Computed values

crystal  symmetry  system  theory  remark  result
ordered In₀.₅Al₁.₅NAs  P3m1, trigonal  (112̄0) face, film 3.6 angstroms in thickness  GGA-PBEsol  -  electron affinity 3.61 eV
Ru₅Ni₅IrCo  Imm2, orthorhombic  -  PET-OMat-S (machine-learned potential)  -  shear modulus (Hill average) 107.6 GPa; Young's modulus (Hill average) 281.1 GPa; highest zone-centre vibration of the computed cell 246.5 cm⁻¹; energy of mixing from Ru5Ir6Co and Ru5Ni6Co in the Immm structure 2.639 meV/atom; Poisson's ratio (Hill average) 0.306; longitudinal speed of sound in a polycrystal 5.746 km/s
ordered Hg₀.₄Zn₀.₆S₀.₆Se₀.₄  R3m, rhombohedral  -  optPBE-vdW  -  computed gap between filled and empty levels 0.000 eV
RuNiCuAl₂  I4mm, tetragonal  (110) face, film 6.3 angstroms in thickness  AM05  doubtful: it includes the strain energy of another functional's geometry  surface energy 2.28 J/m²
ordered CdS₀.₂Te₀.₂Se₀.₆  Cm, monoclinic  -  MACE-MPA-0 (machine-learned potential)  -  highest zone-centre vibration of the computed cell 196.3 cm⁻¹
PtPd₃Ga₄  R3, rhombohedral  neutral vacancy on the Pd sublattice, 32 atoms per supercell  r2SCAN meta-GGA  -  density of states within about 0.4 eV of the Fermi level 0.268 states/eV per atom
ZrTiCu  P4/nmm  (100) surface, 7.6 Å film  HISS  -  density of states within about 0.2 eV of the Fermi level 0.637 states/eV per atom
ordered Hg₀.₂₅Zn₀.₇₅Te  Pm, monoclinic  -  r2SCAN meta-GGA  -  lattice constant a 7.234 Å; lattice constant b 4.382 Å; lattice constant c 7.617 Å